Calculated properties

1. amorphous HfO2 with 6.7 OH per nm², reaction O-[C4H12NSi]* + Hf(OiPr)4 → O-Hf(OiPr)3* + [C4H12NSi]OiPr (Hf(OiPr)4 = tetraisopropoxohafnium) at a full inhibitor layer of bis(dimethylamino)dimethylsilane (bound by SiMe2(NMe2)2 + H* → SiC4H12N* + C2H7N; 1.7 per nm²), 1.19 nm² cell: rev-vdW-DF2//r2SCAN+rVV10 (remark: not checked against measurements; one patch of a glass that a learned potential made) transition-state energy referenced to the reactants at infinite separation 1.25 eV, final-state energy with products adsorbed, relative to reactants at infinite separation -0.67 eV, reaction energy to the fully separated products, referenced to the separated reactants -0.14 eV
2. model native oxide of Mo: a-MoO3, 4.1 OH nm⁻², reaction O-[C4H12NSi]* + HfCl4 → O-HfCl3* + [C4H12NSi]Cl at a full inhibitor layer of bis(dimethylamino)dimethylsilane (bound by SiMe2(NMe2)2 + H* → SiC4H12N* + C2H7N; 2.0 per nm²), less one molecule per cell,, surface cell area 1.46 nm²: r2SCAN+rVV10 (remark: not checked against measurements; a surface atom is drawn up, over an unknown barrier; from a constrained structure, not a true saddle; one patch of a glass that a learned potential made; the reference layer relaxed to a lower form) transition-state energy referenced to the reactants at infinite separation 0.60 eV, activation energy from the adsorbed state 1.78 eV
3. a-Al2O3 (7.2 OH/nm²), reaction MoCl5 → MoCl4* + Cl* at a full inhibitor layer of 1,2-ethanedithiol (bound by ethanedithiol + OH* → C2H5S2* + H2O; 2.7 per nm²), surface cell area 1.11 nm²: HSE06-D3(BJ)//r2SCAN+rVV10 (remark: not checked against measurements; from a constrained structure, not a true saddle; its electronic state is in doubt; one patch of a glass that a learned potential made; the slab has a lower form) transition-state energy referenced to the reactants at infinite separation -0.19 eV, activation energy from the adsorbed state 1.30 eV, transition-state energy difference between the inhibited and uninhibited surfaces (inhibited − uninhibited, each at its best site) 1.77 eV
4. bare W-terminated (0001) WC, reaction Hf(NMe2)4 → C8H23HfN4* + H* (by C-H scission; Hf(NMe2)4 = tetrakis(dimethylamido)hafnium) at a full inhibitor layer of aniline (bound by aniline → C6H6N* + ½ H2; 3.4 per nm²), surface cell area 0.88 nm²: r2SCAN+rVV10 (remark: not checked against measurements; from a constrained structure, not a true saddle; the layer has a lower form) transition-state energy referenced to the reactants at infinite separation 1.25 eV, transition-state energy difference between the inhibited and uninhibited surfaces (inhibited − uninhibited, each at its best site) 4.60 eV
5. bare Cu(111) surface, reaction AlH3(NMe3) → AlH3* + NMe3* (AlH3(NMe3) = trihydrido(trimethylamine)aluminium) at a full inhibitor layer of butanethiol (bound by BuSH → C4H9S* + ½ H2; 6.1 per nm²), less one molecule per cell,, surface cell area 1.48 nm²: rev-vdW-DF2//r2SCAN+rVV10 (remark: not checked against measurements; a higher saddle may lie on the way; the top may be a constrained point on the way into the layer) transition-state energy referenced to the reactants at infinite separation 0.01 eV, transition-state energy difference between the inhibited and uninhibited surfaces (inhibited − uninhibited, each at its best site) 0.78 eV
6. bare W(110) surface, reaction [C4H9S]* + Hf(MeCp)2Me(OMe) → Me* + [C4H9S]Hf(MeCp)2(OMe) (Hf(MeCp)2Me(OMe) = methoxo(methyl)bis(methylcyclopentadienyl)hafnium) at a full inhibitor layer of butanethiol (bound by BuSH → C4H9S* + ½ H2; 6.1 per nm²), less one molecule per cell,, surface cell area 1.48 nm²: rev-vdW-DF2//r2SCAN+rVV10 (remark: not checked against measurements; from a constrained structure, not a true saddle; the reference layer relaxed to a lower form) transition-state energy referenced to the reactants at infinite separation 4.93 eV, activation energy from the adsorbed state 5.57 eV
7. clean (100)-oriented TiN surface, reaction Ru(tmm)(CO)3 → Ru(tmm)(CO)2* + CO* (Ru(tmm)(CO)3 = tricarbonyl(trimethylenemethane)ruthenium) at a full inhibitor layer of (dimethylamino)dimethyl(octyl)silane (bound by SiMe2(nOct)(NMe2) → SiC12H28N* + ½ H2; 1.1 per nm²), surface cell area 1.78 nm²: rev-vdW-DF2//r2SCAN+rVV10 (remark: not checked against measurements; from a constrained structure, not a true saddle; other bonds change too; the top may be a constrained point on the way into the layer) transition-state energy referenced to the reactants at infinite separation 0.66 eV, activation energy from the adsorbed state 1.08 eV, transition-state energy difference between the inhibited and uninhibited surfaces (inhibited − uninhibited, each at its best site) 0.95 eV
8. bare Mo(110), reaction CoCp(CO)2 → Co(C5H5)(CO)* + CO* (CoCp(CO)2 = dicarbonyl(cyclopentadienyl)cobalt), 1.12 nm² cell: r2SCAN+rVV10 (remark: this method missed its lab check on barriers) transition-state energy referenced to the reactants at infinite separation -4.26 eV
9. OH/H-terminated Si(100)-(2×1) (one of each per dimer, all OH on the same side of the dimer row), reaction O-H* + MoCl5 → O-MoCl4* + HCl at a full inhibitor layer of (dimethylamino)trimethylsilane (bound by SiMe3(NMe2) + H* → SiC3H9* + C2H7N; 3.4 per nm²), less one molecule per cell,, surface cell area 1.18 nm²: HSE06-D3(BJ)//r2SCAN+rVV10 (remark: not checked against measurements; its electronic state is in doubt) transition-state energy referenced to the reactants at infinite separation 0.31 eV, transition-state energy difference between the inhibited and uninhibited surfaces (inhibited − uninhibited, each at its best site) 1.36 eV
10. amorphous Si3N4 with 4.3 NH2 and 4.3 NH per nm², carrying the product of N-H* + MoCp2H2 → N-MoH2(C5H5)* + CpH, reaction MoH2(C5H5)* + H2 → MoH3* + CpH, surface cell area 1.16 nm²: r2SCAN+rVV10 (remark: not checked against measurements; a lower path may exist; its edge-sharing tetrahedra may be unusually reactive; one patch of a glass that a learned potential made; the slab has a lower form) transition-state energy referenced to the reactants at infinite separation 0.39 eV
11. bare Ru(0001) surface, reaction CoCp2 → Co(C5H5)* + C5H5* (CoCp2 = bis(cyclopentadienyl)cobalt) at a full inhibitor layer of acetic acid (bound by AcOH → C2H3O2* + ½ H2; 7.6 per nm²), surface cell area 1.57 nm²: r2SCAN+rVV10 (remark: not checked against measurements; an inhibitor lifts off the surface, over an unknown barrier; from a constrained structure, not a true saddle; includes a rearrangement of the surface; the inhibitors move aside, over an unknown barrier) transition-state energy referenced to the reactants at infinite separation 4.53 eV, activation energy from the adsorbed state 4.89 eV, transition-state energy difference between the inhibited and uninhibited surfaces (inhibited − uninhibited, each at its best site) 6.08 eV
12. OH-terminated disordered RuO2 layer on Ru(0001) at 3.8 OH/nm², modelling native ruthenium oxide, reaction O-H* + Ru(EtCp)2 → O-Ru(EtCp)* + EtCpH (Ru(EtCp)2 = bis(ethylcyclopentadienyl)ruthenium) at a full inhibitor layer of pyridine (bound by pyridine → pyridine*; 1.9 per nm²), less one molecule per cell,, surface cell area 1.57 nm²: rev-vdW-DF2//r2SCAN+rVV10 (remark: not checked against measurements; its electronic state is in doubt; one patch of a glass that a learned potential made) transition-state energy referenced to the reactants at infinite separation 0.67 eV, activation energy from the adsorbed state 1.90 eV, transition-state energy difference between the inhibited and uninhibited surfaces (inhibited − uninhibited, each at its best site) 0.21 eV, final-state energy with products adsorbed, relative to reactants at infinite separation 0.08 eV, reaction energy to the fully separated products, referenced to the separated reactants 1.28 eV
13. Si0.5Ge0.5(100) with Si–Ge dimers each carrying OH on the Si and H on the Ge, the OH alternating sides along the row, reaction O-H* + Ru(EtCp)2 → O-Ru(EtCp)* + EtCpH (Ru(EtCp)2 = bis(ethylcyclopentadienyl)ruthenium) at a full inhibitor layer of (dimethylamino)trimethylsilane (bound by SiMe3(NMe2) + H* → SiC3H9* + C2H7N; 3.3 per nm²), less one molecule per cell,, surface cell area 1.22 nm²: HSE06-D3(BJ)//r2SCAN+rVV10 (remark: not checked against measurements; one random arrangement of the alloy) transition-state energy referenced to the reactants at infinite separation 1.62 eV, activation energy from the adsorbed state 2.61 eV, transition-state energy difference between the inhibited and uninhibited surfaces (inhibited − uninhibited, each at its best site) 0.43 eV, final-state energy with products adsorbed, relative to reactants at infinite separation 1.43 eV, reaction energy to the fully separated products, referenced to the separated reactants 1.93 eV
14. Cu2O(100) model of the Cu native oxide, with 5.6 bridging OH sites per nm², reaction O-[C6H11]* + Ru(EtCp)2 → O-Ru(EtCp)* + [C6H11]EtCp (Ru(EtCp)2 = bis(ethylcyclopentadienyl)ruthenium) at a full inhibitor layer of 3-hexyne (bound by hexyne + H* → C6H11*; 2.8 per nm²), less one molecule per cell,, surface cell area 1.43 nm²: HSE06-D3(BJ)//r2SCAN+rVV10 (remark: not checked against measurements; from a constrained structure, not a true saddle) transition-state energy referenced to the reactants at infinite separation 3.46 eV, activation energy from the adsorbed state 4.66 eV
15. hydroxylated (0001) face of hexagonal wurtzite ZnO with OH in bridging positions at 5.6 groups per nm², reaction MoCl5 → MoCl4* + Cl* at a full inhibitor layer of aniline (bound by aniline + OH* → C6H6N* + H2O; 4.9 per nm²), less one molecule per cell,, surface cell area 1.44 nm²: optB88-vdW//r2SCAN+rVV10 (remark: not checked against measurements; the inhibitors move aside, over an unknown barrier; the polar slab has an unscreened field; the top may be a constrained point on the way into the layer; the top of the way in, as none of the reaction's own was located) transition-state energy referenced to the reactants at infinite separation -0.53 eV, transition-state energy difference between the inhibited and uninhibited surfaces (inhibited − uninhibited, each at its best site) 3.46 eV
16. amorphous WO3 with an OH density of 4.1 nm⁻², as a model of native W oxide, reaction O-[C6H11]* + HfCl4 → O-HfCl3* + [C6H11]Cl at a full inhibitor layer of 3-hexyne (bound by hexyne + H* → C6H11*; 2.7 per nm²), surface cell area 1.46 nm²: HSE06-D3(BJ)//r2SCAN+rVV10 (remark: not checked against measurements; from a constrained structure, not a true saddle; one patch of a glass that a learned potential made) transition-state energy referenced to the reactants at infinite separation 1.47 eV, activation energy from the adsorbed state 2.04 eV
17. methylated amorphous SiO2 (a model of SiOCH), with 2.8 Si-CH3 and 1.4 OH per nm², reaction O-H* + Ru(tmm)(CO)3 → O-Ru(CO)3(tmm·H)* (Ru(tmm)(CO)3 = tricarbonyl(trimethylenemethane)ruthenium) at a full inhibitor layer of 1,3-diisopropylimidazol-2-ylidene (bound by IiPr + H* → C9H17N2*; 0.7 per nm²), 1.45 nm² cell: rev-vdW-DF2//r2SCAN+rVV10 (remark: not checked against measurements; one patch of a glass that a learned potential made; the slab may have a lower form) transition-state energy referenced to the reactants at infinite separation 2.09 eV, activation energy from the adsorbed state 2.60 eV, transition-state energy difference between the inhibited and uninhibited surfaces (inhibited − uninhibited, each at its best site) 1.62 eV, final-state energy with products adsorbed, relative to reactants at infinite separation 1.17 eV
18. bare cubic-phase TaN(100) with a distortion, reaction [C5H4N]* + MoCl5 → Cl* + [C5H4N]MoCl4* at a full inhibitor layer of pyridine (bound by pyridine → C5H4N* + ½ H2; 5.2 per nm²), surface cell area 1.54 nm²: r2SCAN+rVV10 (remark: not checked against measurements; a structure isn't fully relaxed; from a constrained structure, not a true saddle; the ideal slab's distortion is peculiar to this cell; the reference layer relaxed to a lower form) transition-state energy referenced to the reactants at infinite separation 2.38 eV
19. bare Pt(111) surface, reaction Ru(tmm)(CO)3 → Ru(tmm)(CO)2* + CO* (Ru(tmm)(CO)3 = tricarbonyl(trimethylenemethane)ruthenium) at a full inhibitor layer of pyridine (bound by pyridine → C5H4N* + ½ H2; 4.2 per nm²), less one molecule per cell,, surface cell area 1.67 nm²: rev-vdW-DF2//r2SCAN+rVV10 (remark: not checked against measurements; the inhibitors move aside, over an unknown barrier; the top may be a constrained point on the way into the layer) transition-state energy referenced to the reactants at infinite separation 0.17 eV, transition-state energy difference between the inhibited and uninhibited surfaces (inhibited − uninhibited, each at its best site) 3.17 eV
20. pristine C54-TiSi2(001), reaction Hf(MeCp)2Me(OMe) → Hf(MeCp)2Me* + OMe* (Hf(MeCp)2Me(OMe) = methoxo(methyl)bis(methylcyclopentadienyl)hafnium), surface cell area 1.57 nm²: rev-vdW-DF2//r2SCAN+rVV10 (remark: r2SCAN+rVV10 missed its lab check on barriers; the saddle may be that of another motion; the slab has a lower form) transition-state energy referenced to the reactants at infinite separation -1.48 eV, max ΔE‡ from a minimum on the path 0.73 eV
21. a-Ta2O5/O-Mo(PhEt)(PhEt·H)* with 4.7 OH nm⁻², formed via O-H* + Mo(PhEt)2 → O-Mo(PhEt)(PhEt·H)*, reaction Mo(PhEt)(PhEt·H)* + H2 → MoH(PhEt)(PhEt·H)* + H* (with that H on an atom that held the fragment), surface cell area 1.27 nm²: rev-vdW-DF2//r2SCAN+rVV10 (remark: not checked against measurements; a higher saddle may lie on the way; a lower path may exist; one patch of a glass that a learned potential made; the precursor's own reaction is doubtful; the reference surface isn't in its lowest form; the slab has a lower form; the surface rearranged as it relaxed) transition-state energy referenced to the reactants at infinite separation 1.20 eV